HSE06 predicts that Cr substituting for V in BaV2P2 in I4/mmm (1 in 10) has a density of states within about 0.4 eV of the Fermi level of 0.448 states/eV per atom.
r2SCAN gives Ta substituting for Nb in NbSi in P213 (1 in 16) a density of states within about 0.4 eV of the Fermi level of 0.444 states/eV per atom.
HSE06 gives Ta₅Rh in Cmmm a density of states within about 0.4 eV of the Fermi level of 0.598 states/eV per atom.
PBEsol gives Ni replacing Mg in Mg₂GeO₄ in I4₁/amd (1 out of 8) an onset of strong absorption (10 per μm) of 3.383 eV, a reflectance at 589 nm of 11.57 %, a refractive index at 589 nm of 2.031, an extinction coefficient at 589 nm of 0.014, a refractive index at 193 nm of 2.044 and an extinction coefficient at 193 nm of 0.466.
PET-OMat-S (machine-learned potential) predicts that Zn replacing Al (site 1 of 3) in PtCuAl₆ in Pmmm (1 out of 24) has a substitution energy of 0.12 eV.
HSE06 predicts that tavorite-type HFeSO5 in C2/c (remark: not the ground state) has a calculated widest gap near the Fermi level of 2.989 eV, a calculated gap between filled and empty levels of 2.989 eV and a largest spin moment on one atom of 4.241 μB. In the lab, HFeSO5 (Pnma) shows an ordered moment of 4.55 μB (for Fe, 4.2 K, neutron powder diffraction).
r2SCAN gives a (100)-oriented SrCu₂As₂ surface in P4/nmm (8.5 Å thick film) a work function of 4.11 eV.
PET-OMat-S+D3(BJ) (machine-learned potential) gives Si replacing P in In₃GaPSb₃ in P1 (1 out of 4) a substitution energy of 0.99 eV.
r2SCAN+D3(BJ) predicts that Hg3Mg6Se4S2Te3 in Cm (remark: doubtful: it includes the strain energy of another functional's geometry) has a formation energy of -0.99 eV per atom.
r2SCAN gives a (101̄1)-oriented Mg₈ScPt₆ surface in R3̄ (12.3 Å thick film) a mean distance to the nearest neighbour of 2.647 Å, a distance between the film's outermost nuclei of 11.37 Å and a shortest distance between two atoms of 2.587 Å.
LDA gives the (11-20) surface of In2Al2NP3 in P3m1 (9.6 Å film) an electron affinity of 4.71 eV.
PBEsol gives a (110)-oriented Sr₂MgZn surface in P4/mmm (11.0 Å thick film) a work function of 2.69 eV.
r2SCAN+rVV10 gives Se replacing P (next to 4 In) in In₇AlP₂Sb₆ in Pm (1 out of 4) a substitution energy of -0.21 eV.
r2SCAN predicts that Ag replacing In in Pd₉In₂Sb in P4/mmm (1 out of 8) has a density of states within about 0.4 eV of the Fermi level of 0.615 states/eV per atom.
HSE06 gives UPtIn in P6̄2m a net magnetic moment of 0.74 μB per atom. As measured, it has a saturation moment per atom of 0.0833 μB (Fe2P type, polycrystal, 4.2 K, spontaneous moment).
r2SCAN gives a neutral W self-interstitial in Zr₃WN₆ in Cmc2₁ (40-site supercell, all Δμ = 0 relative to the elemental phases) a formation energy of 4.44 eV.
HSE06 gives a (100)-oriented PdAu₃In₂ surface in C2/m (11.9 Å thick film) a work function of 4.38 eV.
SevenNet-l3i5 (machine-learned potential) predicts that CaAgF₃ in R3c has a formation energy of -2.75 eV per atom.
HSE06 predicts that a (100)-oriented BaIn₃Bi surface in I4mm (9.8 Å thick film) (remark: doubtful: the cells may differ in a second way, such as a distortion that only some of them made, so their differences needn't come from the stated change) has a density of states within about 0.2 eV of the Fermi level of 0.293 states/eV per atom.
r2SCAN predicts that a (010) film of Ti2GaGe3 (about 11 Å thick (on the ordered crystal's own axes)) has a work function of 4.59 eV.
HISS predicts that a (001)-oriented Y₂Se₃ surface in Fddd (18.1 Å thick film) (remark: doubtful: it includes the strain energy of another functional's geometry) has a surface energy of 0.51 J/m².
r2SCAN+D3(BJ) predicts that a neutral vacancy on the Se sublattice (site 2 of 3) in TiSn₃S₅Se₃ in P1 (supercell of 24 atoms) has a density of states within about 0.4 eV of the Fermi level of 0.153 states/eV per atom.
r2SCAN gives a neutral Zn-on-Y antisite (next to 4 Cu, 3 Ga and 1 Zn) in Y4Cu2ZnGa in R-3m (32-atom cell) a mean outward shift of the defect site's first shell of neighbours of -0.071 Å and a largest shift of a host atom of 0.292 Å.
LDA gives a neutral vacancy on the F sublattice in KGeF₂Cl in P2₁/m (40-site supercell, all Δμ = 0 relative to the elemental phases) (remark: doubtful: it includes the strain energy of another functional's geometry) a formation energy of 5.03 eV.